Relaxed structures from a DFT study of Mg substituting for W at the (211) twin boundary in C11b WSi2

They can include metastable forms and reference structures, such as a clean host or a free molecule. Learned potentials proposed many of the starting structures, and made any amorphous part.

A slab (MgSi108W53), relaxed in r2SCAN with the first 27 atoms held:
162
Lattice="9.3358 3.9674 0 -2.8725 7.9348 0 0 0 38.05" pbc="T T F"
Si 0.029 4.459 16.328
Si 7.211 4.459 16.328
Si 2.183 8.426 16.328
W 5.057 3.091 16.752
W 0.03 7.058 16.752
W 7.212 7.058 16.752
Si 2.868 1.698 17.099
Si 5.023 5.665 17.099
Si 7.177 9.633 17.099
W 0.805 2.892 18.322
Si 3.208 4.113 18.301
Si 0.98 5.388 18.327
Si 8.161 5.387 18.327
W 2.959 6.859 18.322
Si -1.819 8.081 18.301
Si 5.363 8.081 18.301
Si 3.134 9.355 18.327
W 5.113 10.826 18.322
Si 2.838 1.694 19.545
Si 4.993 5.662 19.545
Si 7.147 9.629 19.545
W 5.024 3.082 19.888
W -0.003 7.05 19.888
W 7.179 7.05 19.888
Si 0.002 4.45 20.311
Si 7.183 4.449 20.311
Si 2.156 8.417 20.311
Si 1.303 6.152 6.32
Si 8.427 6.351 6.446
Mg 1.84 8.799 6.563
Si 4.302 10.408 6.6
W -0.692 4.836 7.053
W 6.497 4.823 7.066
Si 4.276 3.581 7.338
Si 6.467 7.444 7.417
Si -0.641 7.476 7.412
Si 4.334 6.005 7.82
Si 6.557 9.982 7.786
Si 2.193 2.007 7.869
W 2.148 4.662 8.349
W 0.04 0.654 8.354
W 4.323 8.597 8.384
Si 0.027 3.201 8.729
Si 2.17 7.187 8.739
Si 7.172 3.233 8.864
Si 2.139 9.713 9.232
Si 0.003 5.776 9.28
Si 7.207 5.778 9.263
W 5.029 4.344 9.752
W 0.016 8.334 9.792
W 7.179 8.323 9.771
Si 2.88 2.959 10.202
Si -2.151 6.922 10.193
Si 5.035 6.913 10.206
Si 0.73 1.542 10.646
Si 2.867 5.51 10.637
Si 5.042 9.464 10.669
W 0.726 4.107 11.157
W 7.914 4.107 11.165
W 2.898 8.071 11.167
Si 5.758 2.7 11.613
Si 0.747 6.67 11.626
Si 7.92 6.67 11.627
Si -1.422 5.25 12.09
Si 5.756 5.248 12.088
Si 0.742 9.225 12.088
W 3.607 3.852 12.563
W -1.416 7.817 12.554
W 5.769 7.811 12.568
Si 1.461 2.452 13.047
Si 3.616 6.419 13.047
Si 5.773 10.385 13.051
Si 1.446 4.995 13.473
Si 8.632 4.995 13.48
Si 3.602 8.961 13.473
W -0.697 3.581 13.982
W 6.483 3.581 13.98
W 1.453 7.549 13.985
Si 4.332 2.187 14.458
Si -0.694 6.154 14.457
Si 6.487 6.153 14.458
Si 4.301 4.722 14.889
Si -0.724 8.69 14.886
Si 6.455 8.688 14.89
W 2.159 3.325 15.371
W 4.313 7.293 15.371
W 6.468 11.26 15.37
Si 0.051 1.917 15.873
Si 2.204 5.884 15.87
Si 4.359 9.851 15.872
Si 0.023 1.909 20.77
Si 2.177 5.877 20.77
Si 4.331 9.844 20.77
W 2.13 3.316 21.281
W 4.284 7.284 21.281
W 6.438 11.251 21.281
Si 4.271 4.712 21.751
Si -0.756 8.679 21.751
Si 6.425 8.68 21.751
Si 4.302 2.175 22.184
Si -0.725 6.143 22.184
Si 6.457 6.143 22.184
W -0.732 3.571 22.657
W 6.449 3.571 22.657
W 1.422 7.538 22.657
Si 1.415 4.988 23.167
Si 8.597 4.988 23.167
Si 3.57 8.956 23.167
Si 1.431 2.443 23.589
Si 3.586 6.41 23.589
Si 5.74 10.378 23.589
W 3.58 3.841 24.088
W -1.447 7.808 24.088
W 5.735 7.808 24.088
Si -1.451 5.239 24.561
Si 5.73 5.239 24.561
Si 0.703 9.206 24.561
Si 5.731 2.698 25.028
Si 0.704 6.666 25.028
Si 7.886 6.666 25.028
W 0.701 4.099 25.479
W 7.883 4.099 25.479
W 2.856 8.067 25.479
Si 0.706 1.535 25.962
Si 2.86 5.502 25.962
Si 5.015 9.47 25.962
Si 2.862 2.952 26.434
Si -2.165 6.919 26.434
Si 5.017 6.919 26.434
W 5.015 4.355 26.9
W -0.012 8.322 26.9
W 7.17 8.322 26.9
Si -0.021 5.753 27.41
Si 7.161 5.753 27.41
Si 2.134 9.72 27.41
Si -0.021 3.21 27.858
Si 7.16 3.21 27.858
Si 2.133 7.178 27.858
W -0.02 0.646 28.268
W 2.135 4.614 28.268
W 4.289 8.581 28.268
Si 2.125 2.058 28.782
Si 4.28 6.025 28.782
Si 6.434 9.992 28.782
Si 4.304 3.452 29.322
Si -0.723 7.419 29.322
Si 6.459 7.419 29.322
W -0.747 4.877 29.693
W 6.434 4.877 29.693
W 1.407 8.845 29.693
Si -0.728 2.254 30.209
Si 1.426 6.222 30.209
Si 3.58 10.189 30.209
Si 1.368 3.743 30.64
Si 8.549 3.743 30.64
Si 3.522 7.71 30.64
W 1.395 1.1 30.996
W 3.55 5.067 30.996
W 5.704 9.035 30.996
Si 3.357 2.613 31.559
Si -1.671 6.581 31.559
Si 5.511 6.58 31.559
